DFT results

| Crystal | Symmetry | System | Method | Remark | Result |
|---|---|---|---|---|---|
| monocalcium aluminate (CaAl2O4) | No. 11 | substitutional Bi on the Ca site, 1 out of 4 | DFT (r2SCAN) | - | total magnetic moment per cell 1 Bohr magnetons; highest spin magnetic moment among all atomic sites 0.190 Bohr magnetons |
| cubic titanium trialuminide | - | substitutional Fe on the Al site, 1 out of 24 | r²SCAN+rVV10 | doubtful | total magnetic moment per cell 1.922 Bohr magnetons |
| K2B2S7 | No. 2 | neutral K vacancy, supercell of 44 atoms | DFT (LDA) | doubtful: the moment doesn't fit the electron count, so bands are partly filled on this k-mesh | total magnetic moment per cell 0.586 Bohr magnetons; highest spin magnetic moment among all atomic sites 0.076 Bohr magnetons |
| C-type lanthana | - | substitutional Pb on the La site (site 1 of 2), 1 out of 16 | DFT-PBEsol | - | total magnetic moment per cell 1 Bohr magnetons; highest spin magnetic moment among all atomic sites 0.177 Bohr magnetons |
| Cd3MgSe2Te2 | No. 35 | substitutional Bi on the Te site, 1 out of 8 | DFT (LDA) | doubtful: the moment doesn't fit the electron count, so bands are partly filled on this k-mesh | total magnetic moment per cell 0.532 Bohr magnetons; highest spin magnetic moment among all atomic sites 0.123 Bohr magnetons |
| hexagonal strontium aluminate | No. 173 | substitutional F on the O site (site 2 of 4), 1 out of 24 | DFT-PBEsol | doubtful | total magnetic moment per cell 0.332 Bohr magnetons; highest spin magnetic moment among all atomic sites 0.004 Bohr magnetons |
| B-vanadium(V) oxide | No. 15 | substitutional Cl on the O site (site 1 of 3), 10% Cl-doped | optB86b-vdW | - | total magnetic moment per cell 1 Bohr magnetons; highest spin magnetic moment among all atomic sites 0.488 Bohr magnetons |
| coesite (silicon dioxide) | No. 15 | substitutional Zn on the Si site (site 1 of 2), 1 out of 8 | DFT (r2SCAN) | - | total magnetic moment per cell 2 Bohr magnetons; highest spin magnetic moment among all atomic sites 0.481 Bohr magnetons |
| TiSiO4 | F-43m | V substituting for Si, 1 in 4 | WC | - | total magnetic moment per cell 1 Bohr magnetons; highest spin magnetic moment among all atomic sites 0.720 Bohr magnetons |
| Mo3Mg2O8 | No. 186 | substitutional Mn on the Mg site (4-fold site), 1 out of 4 | B1WC | - | total magnetic moment per cell 5 Bohr magnetons |
| La2CN3Cl | No. 65 | substitutional Se on the Cl site, 1 out of 4 | DFT (LDA) | doubtful | total magnetic moment per cell 0.003 Bohr magnetons; highest spin magnetic moment among all atomic sites 0.000 Bohr magnetons |
| V2Te3 | No. 167 | neutral Te on the vanadium site, supercell of 30 atoms | HISS | - | total magnetic moment per cell 1.168 Bohr magnetons; highest spin magnetic moment among all atomic sites 2.487 Bohr magnetons |
| KAg2VO4 | I-42m | neutral V-on-Ag antisite, 32-atom cell | OFR2 | doubtful: the moment doesn't fit the electron count, so bands are partly filled on this k-mesh | total magnetic moment per cell 3.775 Bohr magnetons; highest spin magnetic moment among all atomic sites 1.825 Bohr magnetons |
| SnFeLaSrO6 | No. 7 | substitutional Mn on the Fe site, 1 out of 4 | DFT (r2SCAN) | not the ground state | total magnetic moment per cell 19 Bohr magnetons; highest spin magnetic moment among all atomic sites 4.048 Bohr magnetons |
| In8PAs6Sb | Cm | Ti substituting for In (site 8 of 8), 1 in 16 | DFT (LDA) | doubtful: the moment doesn't fit the electron count, so bands are partly filled on this k-mesh | total magnetic moment per cell 0.872 Bohr magnetons; highest spin magnetic moment among all atomic sites 0.616 Bohr magnetons |
| Cd2YSbO6 | No. 146 | substitutional Sn on the Sb site, 1 out of 4 | r²SCAN+D3(BJ)-ATM | - | total magnetic moment per cell 0.989 Bohr magnetons; highest spin magnetic moment among all atomic sites 0.121 Bohr magnetons |